First-principles data

GGA-PBEsol gives Ti3Fe5 in Im-3m a single-crystal elastic constant C12 of 137.7 GPa, a single-crystal elastic constant C44 of 94.13 GPa and a ν_H of 0.295.
GGA-PBE predicts that Fe2CoPd in P4/mmm, No. 123 has a single-crystal elastic constant C12 of 88.51 GPa, a single-crystal elastic constant C13 of 150.0 GPa, a single-crystal elastic constant C33 of 240.5 GPa, a single-crystal elastic constant C44 of 96.81 GPa and a largest atomic spin magnetic moment of 2.887 Bohr magnetons.
GGA-PBEsol predicts that MoCoSi in F-43m has a single-crystal elastic constant C12 of 162.5 GPa, a single-crystal elastic constant C44 of 91.20 GPa and a largest atomic spin magnetic moment of 0.301 Bohr magnetons.
GGA-PBE gives CoNiCu in I4mm, No. 107 a single-crystal elastic constant C12 of 72.98 GPa, a single-crystal elastic constant C13 of 144.4 GPa, a single-crystal elastic constant C33 of 230.9 GPa, a single-crystal elastic constant C44 of 112.4 GPa, a largest atomic spin magnetic moment of 1.688 Bohr magnetons and a ν_H of 0.304.
GGA-PBEsol gives FeCoNi in I4mm, No. 107 a single-crystal elastic constant C12 of 116.2 GPa, a single-crystal elastic constant C13 of 164.1 GPa, a single-crystal elastic constant C33 of 296.0 GPa, a single-crystal elastic constant C44 of 121.4 GPa and a largest atomic spin magnetic moment of 2.494 Bohr magnetons.
GGA-PBEsol predicts that VFe2Co in P4/mmm (remark: doubtful) has a single-crystal elastic constant C12 of 179.2 GPa, a single-crystal elastic constant C13 of 168.1 GPa, a single-crystal elastic constant C33 of 322.4 GPa, a single-crystal elastic constant C44 of 114.4 GPa and a largest atomic spin magnetic moment of 1.787 Bohr magnetons.
GGA-PBEsol gives CoCu in P-6m2 a single-crystal elastic constant C12 of 182.0 GPa, a single-crystal elastic constant C13 of 104.3 GPa, a single-crystal elastic constant C33 of 332.1 GPa, a single-crystal elastic constant C44 of 53.40 GPa and a largest atomic spin magnetic moment of 1.592 Bohr magnetons.
DFT-LDA predicts that MgCdHgZnTe4 in I-4, No. 82 has a single-crystal elastic constant C12 of 40.21 GPa, a single-crystal elastic constant C13 of 39.94 GPa, a single-crystal elastic constant C33 of 61.36 GPa and a single-crystal elastic constant C44 of 22.39 GPa.
GGA-PBEsol predicts that MnZnSe2 in P-3m1, No. 164 has a single-crystal elastic constant C12 of 57.87 GPa, a single-crystal elastic constant C13 of 49.24 GPa, a single-crystal elastic constant C33 of 119.0 GPa, a single-crystal elastic constant C44 of 14.74 GPa, a largest atomic spin magnetic moment of 4.055 Bohr magnetons and a ν_H of 0.373.
GGA-PBEsol predicts that L10 PdNi has a single-crystal elastic constant C12 of 127.0 GPa, a single-crystal elastic constant C13 of 182.4 GPa, a single-crystal elastic constant C33 of 258.8 GPa, a single-crystal elastic constant C44 of 122.9 GPa, a largest atomic spin magnetic moment of 0.766 Bohr magnetons and a ν_H of 0.327.
GGA-PBEsol predicts that α-Fe (remark: doubtful) has a single-crystal elastic constant C12 of 172.5 GPa and a single-crystal elastic constant C44 of 126.7 GPa. Experimentally, it has a C12 of 136 GPa (bcc, single crystal, 300 K, adiabatic) and a C44 of 116.6 GPa (bcc, single crystal, 300 K, adiabatic).
GGA-PBE gives RhCo2 in P-3m1, No. 164 a single-crystal elastic constant C12 of 139.9 GPa, a single-crystal elastic constant C13 of 114.7 GPa, a single-crystal elastic constant C33 of 401.4 GPa, a single-crystal elastic constant C44 of 89.48 GPa and a largest atomic spin magnetic moment of 1.817 Bohr magnetons.